Within r²SCAN, a Ga atom (bonded to 4 O at 1.82 to 1.89 Å) in amorphous oxide with a metal composition of In:Ga:Zn = 2:2:1 (quenched structure 5, no defects) (remark: such values missed their lab check; a learned potential made the glass) is found to have a quadrupole coupling C_Q of ⁷¹Ga of 15.2 MHz and a field-gradient asymmetry η of 0.53.

Within LAK on r²SCAN geometries, a Ga atom (bonded to 4 O; 3.01 Å from the defect) at interstitial H (charge -1; as a hydroxyl; nearest metals Zn at 2.2 Å, Ga at 2.5 Å, Ga at 2.7 Å, In at 2.8 Å and Ga at 3.0 Å) in amorphous oxide with a metal composition of In:Ga:Zn = 1:3:2 (remark: such values missed their lab check; a learned potential made the glass; it may ionize in a larger cell; metals trap two of the electrons, and in HSE06 such forms are almost never as stable as charge +1; includes a lasting rearrangement of the glass) is found to have a quadrupole coupling C_Q of ⁷¹Ga of -17.5 MHz.

A Ga atom (bonded to 4 O at 1.81 to 1.87 Å) (the lower in coupling of 2 such) in non-crystalline InGaZnO₄ (quenched structure 4, no defects) was studied in LAK on r²SCAN geometries (remark: such values missed their lab check; a learned potential made the glass), where its quadrupole coupling C_Q of ⁷¹Ga equals -12.3 MHz.

A Ga atom (bonded to 4 O; 3.48 Å from the defect) at interstitial H (charge -1; as H on metal; nearest metals Ga at 1.7 Å, In at 2.0 Å, Ga at 3.3 Å, In at 3.3 Å and In at 3.4 Å) in indium gallium oxide (amorphous, 1 In per 1 Ga) was studied in r²SCAN (remark: such values missed their lab check; a learned potential made the glass; usually not the lowest form at this charge), where its quadrupole coupling C_Q of ⁷¹Ga equals 20.6 MHz and its field-gradient asymmetry η equals 0.48.

A Ga atom (bonded to 5 O; to 6 O without the defect; 3.03 Å from the defect) at interstitial H (charge -1; as a hydroxyl; nearest metals Ga at 2.4 Å, In at 2.5 Å, In at 2.8 Å, Ga at 2.9 Å and Ga at 3.0 Å) in indium gallium oxide (amorphous, 1 In per 2 Ga) was studied in r²SCAN (remark: such values missed their lab check; a learned potential made the glass; it may ionize in a larger cell; metals trap two of the electrons, and in HSE06 such forms are almost never as stable as charge +1), where its quadrupole coupling C_Q of ⁷¹Ga equals 17.9 MHz and its field-gradient asymmetry η equals 0.64.

A Ga atom (bonded to 4 O at 1.81 to 1.90 Å) in amorphous oxide with a metal composition of In:Ga:Zn = 1:2:1 (quenched structure 2, no defects) was studied in HSE06 on r²SCAN geometries (remark: such values missed their lab check; a learned potential made the glass), where its quadrupole coupling C_Q of ⁷¹Ga equals 18.3 MHz.

A Ga atom (bonded to 4 O; 3.93 Å from the defect) (the higher in coupling of 2 such) at an O vacancy holding one H (charge +1; as H on metal; the missing O was bonded to 3 In and 1 Ga; nearest metals Ga at 2.1 Å, In at 2.2 Å, In at 2.3 Å, In at 2.6 Å and Zn at 3.6 Å) in amorphous oxide with a metal composition of In:Ga:Zn = 3:2:1 was studied in LAK on r²SCAN geometries (remark: such values missed their lab check; a learned potential made the glass), where its quadrupole coupling C_Q of ⁷¹Ga equals 28.6 MHz.

A Ga atom (bonded to 4 O; 3.66 Å from the defect) at an O vacancy holding two H (charge 0; as two H on metals; the missing O was bonded to 3 In; nearest metals In at 1.9 Å, In at 2.2 Å, In at 2.3 Å, Zn at 2.9 Å and Zn at 3.2 Å) in amorphous oxide with a metal composition of In:Ga:Zn = 4:2:3 was studied in HSE06 on r²SCAN geometries (remark: such values missed their lab check; a learned potential made the glass), where its quadrupole coupling C_Q of ⁷¹Ga equals 17.3 MHz.

Within LAK on r²SCAN geometries, a Ga atom (with a share of the trapped electrons; neighbours O at 1.84, 1.86 and 1.92 Å; nearest metal In at 2.59 Å; 2.91 Å from the defect) at an O vacancy holding one H (charge -1; as H on metal; the missing O was bonded to 3 Ga; nearest metals Ga at 1.8 Å, Ga at 2.0 Å, Ga at 2.3 Å, In at 2.8 Å and Ga at 2.9 Å) in amorphous In-Ga-Zn oxide (In:Ga:Zn = 1:4:1) (remark: such values missed their lab check; a learned potential made the glass; metals trap two of the electrons, and in HSE06 such forms are almost never as stable as charge +1; includes a lasting rearrangement of the glass) is found to have a quadrupole coupling C_Q of ⁷¹Ga of -12.8 MHz and a field-gradient asymmetry η of 0.58.

Within r²SCAN, a Ga atom (bonded to 4 O at 1.83 to 1.88 Å) in amorphous Ga-Zn oxide (Ga:Zn = 1:1) (defect-free, quenched sample 1) (remark: such values missed their lab check; a learned potential made the glass) is found to have a quadrupole coupling C_Q of ⁷¹Ga of 20.5 MHz and a field-gradient asymmetry η of 0.44.

A Ga atom (bonded to 5 O and 1 H; to 5 O without the defect; 1.97 Å from the defect) at interstitial H (charge -1; as H on metal; nearest metals Ga at 1.7 Å, Ga at 2.0 Å, Ga at 2.5 Å, Zn at 2.9 Å and Ga at 3.1 Å) in gallium zinc oxide (amorphous, 5 Ga per 1 Zn) was studied in r²SCAN (remark: such values missed their lab check; a learned potential made the glass; usually not the lowest form at this charge), where its quadrupole coupling C_Q of ⁷¹Ga equals 12.8 MHz and its field-gradient asymmetry η equals 0.39.

A Ga atom (bonded to 4 O; 3.65 Å from the defect) at an O vacancy holding one H (charge -1; as H on metal; the missing O was bonded to 3 Ga; nearest metals Ga at 2.1 Å, Ga at 2.2 Å, Ga at 2.3 Å, Ga at 3.1 Å and Ga at 3.7 Å) in indium gallium oxide (amorphous, 1 In per 5 Ga) was studied in HSE06 on r²SCAN geometries (remark: such values missed their lab check; a learned potential made the glass; metals trap two of the electrons, and in HSE06 such forms are almost never as stable as charge +1; includes a lasting rearrangement of the glass), where its quadrupole coupling C_Q of ⁷¹Ga equals -17.6 MHz.